DFT results

amorphous SiO2 with 4.1×10¹⁴ OH/cm², reaction O-H* + MoF6 → O-MoF5* + HF at a full inhibitor layer of butylphosphonic acid (bound by BuPO3H2 + OH* → PC4H10O3* + H2O; 3.4 per nm²), 1.45 nm² of surface per supercell by optB88-vdW//r2SCAN+rVV10 (remark: not checked against measurements; one patch of a glass that a learned potential made; the slab has a lower form) → E_TS relative to the separated reactants 1.81 eV, energy barrier with respect to the adsorbed state 2.72 eV, final-state energy with products adsorbed, relative to reactants at infinite separation 1.26 eV, net reaction energy with reactants and products at infinite separation 1.24 eV
clean (100) surface of TiN, reaction Ru(tmm)(CO)3 → Ru(tmm)(CO)2* + CO* (Ru(tmm)(CO)3 = tricarbonyl(trimethylenemethane)ruthenium) at a full inhibitor layer of N,N-dimethylaniline (bound by PhNMe2 → C8H10N* + ½ H2; 2.2 per nm²), 1.78 nm² of surface per supercell by rev-vdW-DF2//r2SCAN+rVV10 (remark: not checked against measurements) → E_TS relative to the separated reactants 1.67 eV, increase in TS energy caused by the inhibitor, relative to the uninhibited surface, each at its best site 1.97 eV, final-state energy with products adsorbed, relative to reactants at infinite separation 0.84 eV
amorphous Al2O3 with 7.2×10¹⁴ OH/cm², reaction O-H* + MoO2Cl2 → O-MoO2Cl* + HCl at a full inhibitor layer of benzenethiol (bound by PhSH + OH* → C6H5S* + H2O; 2.7 per nm²), less one molecule per cell,, 1.11 nm² of surface per supercell by HSE06-D3(BJ)//r2SCAN+rVV10 (remark: not checked against measurements; one patch of a glass that a learned potential made; the slab has a lower form) → E_TS relative to the separated reactants -0.13 eV, energy barrier with respect to the adsorbed state 1.29 eV, final-state energy with products adsorbed, relative to reactants at infinite separation -0.53 eV, net reaction energy with reactants and products at infinite separation -0.30 eV
non-crystalline Si3N4 with 4.3 surface NH2 and 4.3 surface NH per square nanometer, reaction N-H* + Ru(tmm)(CO)3 → N-Ru(CO)3(tmm·H)* (Ru(tmm)(CO)3 = tricarbonyl(trimethylenemethane)ruthenium) at a full inhibitor layer of butylamine (bound by BuNH2 → C4H11N*; 1.7 per nm²), less one molecule per cell,, 1.16 nm² of surface per supercell by optB88-vdW//r2SCAN+rVV10 (remark: not checked against measurements; a lower path may exist; from a constrained structure, not a true saddle; its edge-sharing tetrahedra may be unusually reactive; one patch of a glass that a learned potential made; the slab has a lower form; the true top may be higher) → E_TS relative to the separated reactants 0.03 eV, energy barrier with respect to the adsorbed state 0.93 eV, increase in TS energy caused by the inhibitor, relative to the uninhibited surface, each at its best site -0.10 eV
amorphous HfO2 with 6.7 OH per nm², reaction O-H* + HfCp2Me2 → O-Hf(C5H5)Me2* + CpH (HfCp2Me2 = bis(cyclopentadienyl)dimethylhafnium) at a full inhibitor layer of acetic acid (bound by AcOH + OH* → C2H3O2* + H2O; 6.7 per nm²), less one molecule per cell,, 1.19 nm² cell by HSE06-D3(BJ)//r2SCAN+rVV10 (remark: not checked against measurements; a surface atom is drawn up, over an unknown barrier; from a constrained structure, not a true saddle; one patch of a glass that a learned potential made) → E_TS relative to the separated reactants 1.98 eV, energy barrier with respect to the adsorbed state 2.75 eV, increase in TS energy caused by the inhibitor, relative to the uninhibited surface, each at its best site 2.12 eV
bare Ru(0001) slab, reaction MoCl5 → MoCl4* + Cl* at a full inhibitor layer of acetylacetone (enol) (bound by Hacac → C5H7O2* + ½ H2; 2.5 per nm²), 1.57 nm² of surface per supercell by r2SCAN+rVV10 (remark: not checked against measurements; from a constrained structure, not a true saddle; the inhibitors move aside, over an unknown barrier; the top may be a constrained point on the way into the layer) → E_TS relative to the separated reactants -1.48 eV, increase in TS energy caused by the inhibitor, relative to the uninhibited surface, each at its best site 4.34 eV
bare Cu(111), reaction RuCp2 → C10H9Ru* + H* (by C-H scission; RuCp2 = bis(cyclopentadienyl)ruthenium) at a full inhibitor layer of aniline (bound by aniline → C6H6N* + ½ H2; 5.4 per nm²), 1.48 nm² cell by rev-vdW-DF2//r2SCAN+rVV10 (remark: not checked against measurements; a surface atom is drawn up, over an unknown barrier; from a constrained structure, not a true saddle) → E_TS relative to the separated reactants 2.84 eV, energy barrier with respect to the adsorbed state 3.24 eV, increase in TS energy caused by the inhibitor, relative to the uninhibited surface, each at its best site 2.38 eV
bare W(110) slab, reaction Hf(MeCp)2Me(OMe) → C14H19HfO* + H* (by C-H scission; Hf(MeCp)2Me(OMe) = methoxo(methyl)bis(methylcyclopentadienyl)hafnium) at a full inhibitor layer of 3-hexyne (bound by hexyne → C6H9* + ½ H2; 3.4 per nm²), less one molecule per cell,, 1.48 nm² of surface per supercell by optB88-vdW//r2SCAN+rVV10 (remark: not checked against measurements; an unconfirmed saddle) → E_TS relative to the separated reactants 0.13 eV, energy barrier with respect to the adsorbed state 1.29 eV, increase in TS energy caused by the inhibitor, relative to the uninhibited surface, each at its best site 2.37 eV